DFT results

We ran LAK on r2SCAN geometries on an O atom (bonded to 2 Ga and 1 Zn; to 1 Ga and 2 Zn without the defect; 2.28 Å from the defect) at an O vacancy (charge +2; the missing O was bonded to 2 Ga and 2 Zn; nearest metals Ga at 2.1 Å, Zn at 2.4 Å, Zn at 2.8 Å, Ga at 3.0 Å and Zn at 3.4 Å) in amorphous Ga-Zn oxide (Ga:Zn = 1:2) (remark: such values missed their lab check; a learned potential made the glass; includes a lasting rearrangement of the glass; the sign means little, as η is near 1) and found that its quadrupole coupling C_Q of ¹⁷O is -4.92 MHz.
We ran PBEsol ΔSCF on r2SCAN+rVV10 geometries on a Si atom (bonded to 4 Cl) of intact adsorbed SiCl4 on bare α-Al2O3(0001) (coverage 0.73 per nm²) (remark: not checked against measurements; at best metastable, as a reacted form is lower) and found that its core-level Si 2p3/2 binding-energy shift (relative to Si bonded to 4 Cl in gaseous SiCl4) is -0.40 eV.
We ran r2SCAN ΔSCF on HSE06 geometries on an O atom (bonded to 1 H at 0.96 Å and 3 Zr at 2.21 to 2.40 Å; bonded to the added H; 0.5 Å into the amorphous ZrO2 from the interface) at interstitial H (charge +1; at the interface) in a stack of amorphous Al₂O₃ capped with amorphous ZrO₂ (remark: atoms' shifts narrowly missed their lab check; one small model of the interface) and found that its core-level O 1s binding-energy shift (relative to the mean line inside the amorphous ZrO2 without the defect) is 2.61 eV.
When a Zn atom (bonded to 5 O; to 4 O without the defect; 3.92 Å from the defect) at interstitial H (charge -1; as H on metal; nearest metals Zn at 1.6 Å, Zn at 1.9 Å, Zn at 2.4 Å, Zn at 2.4 Å and Zn at 2.9 Å) in amorphous In-Zn-O with In:Zn = 1:5 is calculated with DFT (r2SCAN) (remark: not checked against measurements; a learned potential made the glass; usually not the lowest form at this charge; without the cell's charged background, about 0.2 eV higher per unit of positive charge; with the core hole its sign may differ), the initial-state Zn 1s binding-energy shift (relative to its element's mean in the defect-free film) is -0.10 eV and the initial-state Zn 1s binding-energy shift (relative to the same atom without the defect) is -0.15 eV.